Simulation summary

otherwise H-terminated 4H-SiC(000-1) with bilayer steps, reaction B(CH3)3(g) → B(CH3)2* + CH3* (dissociative adsorption) at two neighbouring atoms of a step's edge (bare Si and bare Si), 2.62 nm² surface cell
functional: RPBE//r2SCAN+rVV10
remark: r2SCAN+rVV10 missed its lab check on barriers; a spin crossing wasn't calculated; a structure isn't fully relaxed; its electronic state is in doubt
ETS relative to separated reactants: 0.30 eV

NH2/NH-terminated amorphous Si3N4 (4.3 NH2/nm², 4.3 NH/nm²), reaction [C5HF6O2]* + Mo(CO)6 → [C5HF6O2]Mo(CO)5* + CO at a full inhibitor layer of hexafluoroacetylacetone (enol) (bound by Hhfac + NH2* → C5HO2F6* + NH3; 1.7 per nm²), 1.16 nm² supercell
functional: HSE06-D3(BJ)//r2SCAN+rVV10
remark: not checked against measurements; its edge-sharing tetrahedra may be unusually reactive; one patch of a glass that a learned potential made; the slab has a lower form
ETS relative to the separated reactants: 1.33 eV
barrier height measured from the adsorbed state: 1.74 eV
energy of the adsorbed products relative to the separated reactants: 0.84 eV
reaction energy from the separated reactants to the separated products: 1.00 eV

a-SiO2 (4.1 OH/nm²), reaction [C2F3O2]* + MoO2Cl2 → Cl* + [C2F3O2]MoO2Cl at a full inhibitor layer of CF3COOH (bound by CF3COOH + OH* → C2O2F3* + H2O; 3.4 per nm²), 1.45 nm² supercell
functional: ωB97M-V//r2SCAN+rVV10
remark: not checked against measurements; one patch of a glass that a learned potential made; the slab has a lower form
ETS relative to the separated reactants: 1.27 eV
barrier height measured from the adsorbed state: 1.75 eV
energy of the adsorbed products relative to the separated reactants: -0.03 eV
reaction energy from the separated reactants to the separated products: 0.69 eV

a-Al2O3 (7.2 OH/nm²), reaction MoCl5 → MoCl4* + Cl* at a full inhibitor layer of isopropanol (bound by iPrOH + OH* → C3H7O* + H2O; 3.6 per nm²), less one molecule per cell,, 1.11 nm² supercell
functional: rev-vdW-DF2//r2SCAN+rVV10
remark: not checked against measurements; from a constrained structure, not a true saddle; one patch of a glass that a learned potential made; other bonds change too; the slab has a lower form
ETS relative to the separated reactants: -1.04 eV
increase in TS energy caused by the inhibitor, relative to the uninhibited surface, each at its best site: 0.37 eV

carbon-bridged OSG (SiCOH) with bridging CH2:O = 1:3 (model Si32C16O48H32), reaction Si-C + H2 → Si-H + H-C of one molecule with one Si-C bond, mean value for 3 representative bonds
functional: r2SCAN+rVV10
remark: barely checked against measurements; the glass is a bond-switching model; probably about 0.2 eV too low, to judge by coupled cluster on molecules
E(TS) − E(free molecule) − E(empty glass): 2.96 eV
Ea (from the molecule's lowest state next to the bond): 3.04 eV

Ru(0001) (clean surface), reaction AlMe3 → AlMe2* + Me* (AlMe3 = trimethylaluminium) at a full inhibitor layer of (dimethylamino)trimethylsilane (bound by SiMe3(NMe2) → SiC5H14N* + ½ H2; 1.9 per nm²), 1.57 nm² supercell
functional: r2SCAN+rVV10
remark: not checked against measurements; from a constrained structure, not a true saddle; other bonds change too; the inhibitors move aside, over an unknown barrier; the top may be a constrained point on the way into the layer
ETS relative to the separated reactants: -0.33 eV

amorphous HfO2 with 6.7 OH per nm², reaction Hf(NEtMe)4 → HfC12H32N4(H)* (in which the surface's O-H bond parts, with what it took from the surface in brackets; Hf(NEtMe)4 = tetrakis(ethylmethylamido)hafnium) at a full inhibitor layer of butanethiol (bound by BuSH + OH* → C4H9S* + H2O; 3.3 per nm²), less one molecule per cell,, 1.19 nm² cell
functional: HSE06-D3(BJ)//r2SCAN+rVV10
remark: not checked against measurements; from a constrained structure, not a true saddle; one patch of a glass that a learned potential made
ETS relative to the separated reactants: -1.04 eV
barrier height measured from the adsorbed state: 0.20 eV
increase in TS energy caused by the inhibitor, relative to the uninhibited surface, each at its best site: 0.71 eV

amorphous SiOCN with 11% H (modelled as Si40O40N18C10H14), reaction Si-C + HF → Si-F + H-C of one molecule with one Si-C bond, lowest found in a search over such bonds
functional: rev-vdW-DF2 on r2SCAN+rVV10 geometries
remark: barely checked against measurements; the glass is a bond-switching model; probably about 0.2 eV too low, to judge by coupled cluster on molecules
E(TS) − E(free molecule) − E(empty glass): 0.72 eV

Cu(111) (clean surface), reaction Hf(NMe2)4 → Hf(NMe2)3* + NMe2* (Hf(NMe2)4 = tetrakis(dimethylamido)hafnium) at a full inhibitor layer of 1-hexyne (bound by BuCCH → C6H9* + ½ H2; 6.1 per nm²), less one molecule per cell,, 1.48 nm² supercell
functional: r2SCAN+rVV10
remark: not checked against measurements; a surface atom is drawn up, over an unknown barrier; from a constrained structure, not a true saddle; its electronic state is in doubt; the inhibitors move aside, over an unknown barrier
ETS relative to the separated reactants: 3.62 eV
barrier height measured from the adsorbed state: 4.42 eV

Zr2Al2O7 in the amorphous state, reaction Al-O + H2O → Al-OH + H-O of one molecule with one Al-O bond, for one 1.81 Å Al–O bond chosen for a low-energy transition state, attacked Al bonded to 5 O, leaving O bonded to 1 Al and 2 Zr at 101° and 125° to that bond
functional: r2SCAN on r2SCAN+rVV10 geometries
remark: barely checked against measurements; a learned potential made the glass; other bonds change too; probably about 0.2 eV too low, to judge by coupled cluster on molecules; the search is unsure in glasses with a metal; the attacked bond doesn't fully break
E(TS) − E(free molecule) − E(empty glass): 0.46 eV
Ea (from the molecule's lowest state next to the bond): 0.17 eV

Co(0001) (clean surface), reaction Ru(EtCp)2 → C14H17Ru* + H* (by C-H scission; Ru(EtCp)2 = bis(ethylcyclopentadienyl)ruthenium) at a full inhibitor layer of (dimethylamino)trimethylsilane (bound by SiMe3(NMe2) → SiC5H14N* + ½ H2; 2.0 per nm²), 1.47 nm² supercell
functional: optB88-vdW//r2SCAN+rVV10
remark: not checked against measurements; the inhibitors move aside, over an unknown barrier
ETS relative to the separated reactants: 0.02 eV
barrier height measured from the adsorbed state: 1.12 eV
increase in TS energy caused by the inhibitor, relative to the uninhibited surface, each at its best site: 0.47 eV
energy of the adsorbed products relative to the separated reactants: -0.38 eV

clean C54-TiSi2(001) surface, reaction [C4H9S]* + Ru(tmm)(CO)3 → [C4H9S]Ru(tmm)(CO)2* + CO (Ru(tmm)(CO)3 = tricarbonyl(trimethylenemethane)ruthenium) at a full inhibitor layer of butanethiol (bound by BuSH → C4H9S* + H*; 5.1 per nm²), 1.57 nm² supercell
functional: r2SCAN+rVV10
remark: not checked against measurements; a structure isn't fully relaxed; from a constrained structure, not a true saddle; the slab has a lower form
ETS relative to the separated reactants: 4.31 eV
barrier height measured from the adsorbed state: 4.73 eV

BPSG (Si28B6P4O75 model, Si:B:P = 14:3:2), reaction B-O + HCl → B-Cl + H-O of one molecule with one B-O bond, mean value for 3 representative bonds
functional: rev-vdW-DF2 on r2SCAN+rVV10 geometries
remark: barely checked against measurements; the glass is a bond-switching model; probably about 0.2 eV too low, to judge by coupled cluster on molecules; at some sites the attacked bond doesn't fully break
E(TS) − E(free molecule) − E(empty glass): 1.42 eV
Ea (from the molecule's lowest state next to the bond): 1.49 eV

amorphous SiBCN containing 8 atomic percent hydrogen (modeled as Si28B24N54C8H10), reaction Si-N + NH3 → Si-NH2 + H-N of one molecule with one Si-N bond, one site selected for a low-lying transition state and product, d(Si–N) = 1.84 Å, ∠Si–N–Si = 108° and 129° involving this bond, attacked Si with 4 N neighbors, leaving N with 3 Si
functional: PBE0-D3(BJ) on r2SCAN+rVV10 geometries
remark: barely checked against measurements; the glass is a bond-switching model; this glass's gap and easiest reactions may be those of defects; probably about 0.2 eV too low, to judge by coupled cluster on molecules
E(TS) − E(free molecule) − E(empty glass): -0.74 eV
Ea (from the molecule's lowest state next to the bond): 0.64 eV

hydroxylated monoclinic ZrO2 (-111) surface with a bridging OH density of 4.5 nm⁻², reaction O-H* + butanal → O-(butanal·H)*, 1.33 nm² supercell
functional: optB88-vdW//r2SCAN+rVV10
remark: r2SCAN+rVV10 missed its lab check on barriers
ETS relative to the separated reactants: -0.46 eV

Cu2O(100) with 5.6 bridging OH per nm² (a model of copper's native oxide), reaction MoO2Br2 → MoO2Br* + Br* (with one of the surface's OH pulled off it and onto the Mo), 1.43 nm² cell
functional: optB88-vdW//r2SCAN+rVV10
remark: r2SCAN+rVV10 missed its lab check on barriers
ETS relative to the separated reactants: -0.75 eV

phosphosilicate glass (PSG) with P:Si = 1:8 (Si32P4O74 model), reaction P-O + H2O → P-OH + H-O of one molecule with one P-O bond, for one representative 1.59 Å P–O bond, attacked P coordinated by 4 O, leaving O by 2 P, P–O–P angle 133°
functional: rev-vdW-DF2 on r2SCAN+rVV10 geometries
remark: barely checked against measurements; the glass is a bond-switching model; probably about 0.2 eV too low, to judge by coupled cluster on molecules; the highest of 2 saddles; the H passes by way of another atom; a higher saddle may lie on the way
E(TS) − E(free molecule) − E(empty glass): 1.38 eV
Ea (from the molecule's lowest state next to the bond): 1.86 eV

organosilicate glass (SiCOH) with one methyl group to each Si (modelled as Si22C22O33H66), reaction Si-CH3 + HF → Si-F + CH4 of one molecule with one Si-CH3 bond, at one 1.84 Å bond picked as typical, with the attacked Si bonded to 3 O and 1 C, and the leaving C to 3 H and 1 Si at angles of 110°, 111° and 113° to the bond
functional: PBE0-D3(BJ) on r2SCAN+rVV10 geometries
remark: barely checked against measurements; the glass is a bond-switching model; probably about 0.2 eV too low, to judge by coupled cluster on molecules
E(TS) − E(free molecule) − E(empty glass): 1.63 eV
Ea (from the molecule's lowest state next to the bond): 2.10 eV

2×1-reconstructed Si(100) with both atoms of each dimer terminated by one Cl apiece, reaction Cl* + Ge2H6 → H* + GeH2(GeH3)Cl, 1.18 nm² supercell
functional: ωB97M-V//r2SCAN+rVV10 with a CCSD(T) cluster correction
remark: r2SCAN+rVV10 missed its lab check on barriers
ETS relative to the separated reactants: 1.35 eV

bare TiN(100) slab, reaction [C4H7O]* + Ru(chd)(CO)3 → [C4H7O]Ru(chd)(CO)2* + CO (Ru(chd)(CO)3 = tricarbonyl(1,3-cyclohexadiene)ruthenium) at a full inhibitor layer of butanal (bound by butanal → C4H7O* + ½ H2; 5.6 per nm²), 1.78 nm² supercell
functional: optB88-vdW//r2SCAN+rVV10
remark: not checked against measurements; from a constrained structure, not a true saddle
ETS relative to the separated reactants: 4.06 eV

a-SiCN:H (39 at.% H, Si36N22C28H54), reaction Si-C + HCl → Si-Cl + H-C of one molecule with one Si-C bond, at one 1.89 Å bond picked for a low transition state and for a low product, with the attacked Si bonded to 1 H, 1 N and 2 C, and the leaving C to 1 H and 3 Si at angles of 90°, 110° and 146° to the bond
functional: r2SCAN on r2SCAN+rVV10 geometries
remark: barely checked against measurements; the glass is a bond-switching model; probably about 0.2 eV too low, to judge by coupled cluster on molecules; the highest of 2 saddles
E(TS) − E(free molecule) − E(empty glass): 0.60 eV
Ea (from the molecule's lowest state next to the bond): 0.82 eV

Mo(110) (clean surface), reaction MoO2Br2 → MoOBr2* + O* at a full inhibitor layer of acetylacetone (enol) (bound by Hacac → C5H7O2* + ½ H2; 3.3 per nm²), 1.54 nm² supercell
functional: r2SCAN+rVV10
remark: not checked against measurements; the top may be a constrained point on the way into the layer
ETS relative to the separated reactants: -0.38 eV
increase in TS energy caused by the inhibitor, relative to the uninhibited surface, each at its best site: 5.19 eV

amorphous SiO2 with one OH group per six Si atoms (Si36O75H6 model), reaction Si-OH + HF → Si-F + H2O of one molecule with one Si-OH bond, at a representative 1.61 Å Si–O bond, with the attacked Si coordinated by 4 O, and the leaving O by 1 H and 1 Si at 119° to that bond
functional: PBE0-D3(BJ) on r2SCAN+rVV10 geometries
remark: barely checked against measurements; the glass is a bond-switching model; probably about 0.2 eV too low, to judge by coupled cluster on molecules; a higher saddle may lie on the way
E(TS) − E(free molecule) − E(empty glass): 0.79 eV
Ea (from the molecule's lowest state next to the bond): 1.15 eV

bare W(110), reaction Hf(NMe2)4 → C8H23HfN4* + H* (by C-H scission; Hf(NMe2)4 = tetrakis(dimethylamido)hafnium) at a full inhibitor layer of acetylacetone (enol) (bound by Hacac → C5H7O2* + ½ H2; 2.7 per nm²), 1.48 nm² cell
functional: optB88-vdW//r2SCAN+rVV10
remark: not checked against measurements; an unconfirmed saddle
ETS relative to the separated reactants: 0.94 eV
barrier height measured from the adsorbed state: 1.87 eV
increase in TS energy caused by the inhibitor, relative to the uninhibited surface, each at its best site: 3.86 eV

FSG dielectric (SiOF) with [F] = 7 at.% (Si36F8O68), reaction Si-F + HCl → Si-Cl + HF of one molecule with one Si-F bond, mean value for 3 representative bonds
functional: r2SCAN+rVV10
remark: barely checked against measurements; the glass is a bond-switching model; probably about 0.2 eV too low, to judge by coupled cluster on molecules
E(TS) − E(free molecule) − E(empty glass): 1.55 eV
Ea (from the molecule's lowest state next to the bond): 1.92 eV

amorphous Si4O5N2, reaction Si-N + HF → Si-F + H-N of one molecule with one Si-N bond, at one 1.62 Å bond picked for a low transition state, with the attacked Si bonded to 4 N, and the leaving N to 2 Si at an angle of 142° to the bond
functional: PBE0-D3(BJ) on r2SCAN+rVV10 geometries
remark: barely checked against measurements; a learned potential made the glass; probably about 0.2 eV too low, to judge by coupled cluster on molecules; the attacked bond doesn't fully break
E(TS) − E(free molecule) − E(empty glass): -0.18 eV
Ea (from the molecule's lowest state next to the bond): 0.31 eV

bare Pt(111), reaction Ru(chd)(CO)3 → C9H7O3Ru* + H* (by C-H scission; Ru(chd)(CO)3 = tricarbonyl(1,3-cyclohexadiene)ruthenium), 1.07 nm² cell
functional: r2SCAN+rVV10
remark: this method missed its lab check on barriers; its electronic state is in doubt
ETS relative to the separated reactants: -2.59 eV